{"formula": "NbMo2S3Se3", "sg": "P3m1", "xc": "optB88-vdW", "DOS near EF (about ±0.2 eV) [states/eV per atom]": 0.316}
{"formula": "CSi2", "sg": "Imm2", "xc": "r²SCAN", "DOS near EF (about ±0.2 eV) [states/eV per atom]": 0.125}